Crystal & Symmetry & Case & Theory & Result \\
\hline
cubic Hf3N4 & I-43d & neutral hafnium vacancy defect (Vac_Hf), hafnium-rich environment & r2SCAN & unrelaxed defect formation energy 11.92 eV; change in total magnetization 0.0 μ_B \\
Sc5S7 & C2/m & - & r2SCAN & dNN(Sc–S) 2.52 angstrom \\